DFT results

optB88-vdW gives ordered Cd0.5Zn0.5Se0.5Te0.5 (space group R3m, #160) (-3.6% biaxial strain in the (10-10) plane) an elastic strain energy of 18.73 meV per atom and a mean in-plane stress σ_∥ (positive = tensile) of -2.724 GPa.
PET-MAD-S 1.6 (machine-learned potential) gives K3ZnH5 (space group I4/mcm, #140) (-0.75% biaxial strain in the (001) plane) an elastic strain energy of 0.208 meV per atom and a mean in-plane stress σ_∥ (positive = tensile) of -0.263 GPa.
PBEsol gives ordered PdNi3Ge0.5Si3.5 (space group Pm, #6) (-0.75% uniaxial strain along [010]) (remark: doubtful) an elastic strain energy of 0.340 meV per atom.
r²SCAN gives Y2Sc5InN8 (space group Cmmm) (+1.5% shear strain between [010] and [001]) an elastic strain energy of 1.283 meV per atom and a tangential stress of 2.196 GPa.
LDA gives α-lithium iodate (+3% uniaxial strain along [0001]) an elastic strain energy of 2.051 meV per atom and a σ_uniaxial (tensile > 0) of 1.865 GPa.
SevenNet-0 (machine-learned potential) gives La2Ni4Zn3Ge3 (space group P6/mmm, #191) (-1.2% biaxial strain in the (0001) plane) an elastic strain energy of 2.340 meV per atom and a mean in-plane stress σ_∥ (positive = tensile) of -1.875 GPa.
CHGNet 0.3.0 (machine-learned potential) predicts that LaNi2Si (space group R-3m, #166) (+3.38% shear strain between [0001] and [11-20]) has an elastic strain energy of 0.554 meV per atom and a tangential stress of 0.345 GPa.
PET-OMAD-S (machine-learned potential) predicts that half-Heusler titanium cobalt antimonide (space group F-43m, #216) (-3% biaxial strain in the (111) plane) has an elastic strain energy of 23.36 meV per atom and a mean in-plane stress σ_∥ (positive = tensile) of -7.877 GPa.
MACE-MPA-0 (machine-learned potential) predicts that SnGe2STe2 (space group Cm, #8) (+2% uniaxial strain along [010], other dimensions held) has an elastic strain energy of 2.218 meV per atom and a σ_uniaxial (tensile > 0) of 1.253 GPa.
PBE predicts that In2PtBi2 (space group C2/c, #15) (+3.6% biaxial strain in the (001) plane, other dimensions held) has an elastic strain energy of 23.22 meV per atom and a mean in-plane stress σ_∥ (positive = tensile) of 3.576 GPa.
PET-OMat-S (machine-learned potential) gives ordered NbWAs1.5P2.5 (space group Cm, #8) (+1% uniaxial strain along [010]) an elastic strain energy of 1.107 meV per atom and a σ_uniaxial (tensile > 0) of 2.046 GPa.
PBEsol predicts that ordered In0.5Ga0.25Al0.25N (space group P3m1, #156) (+2.4% uniaxial strain along [0001], other dimensions held) has an elastic strain energy of 7.089 meV per atom and a σ_uniaxial (tensile > 0) of 7.316 GPa.